First-principles data

With DFT-r2SCAN, we obtain for orthorhombic Y6Mg5In (space group No. 65) a plasma energy of 3.1 eV, a root mean square Fermi speed of 0.31 ×10⁶ m/s, a states of both spins at Fermi level of 1.04 per eV per atom, an electron phonon coupling lambda of 0.36, a transport electron phonon coupling of 0.40 and a phonon energy below which half of the transport coupling lies of 13 meV.
With HSE06 with spin–orbit coupling, we obtain for holes in monoclinic ordered SiTe1.5S0.5 (space group No. 8) a Seebeck coefficient at 900 K (doping 1e+18 per cm³) of 738 μV/K, a Seebeck coefficient at 900 K (doping 1e+19 per cm³) of 544 μV/K, a Seebeck coefficient at 900 K (doping 1e+20 per cm³) of 346 μV/K and a Seebeck coefficient at 900 K (doping 1e+21 per cm³) of 150 μV/K.